According to rev-vdW-DF2, Ba2ZrSnO6 (space group Fm-3m, #225) (+3.6% [001]/[110] shear strain) (remark: doubtful) has an electron effective mass m* of 0.46 m0.
At the revPBE level, an isolated sheet of BiCl3 (in-plane uniaxial ε = +1.6%, ⊥ shortest lattice translation) shows an electron effective mass m* of 0.84 m0.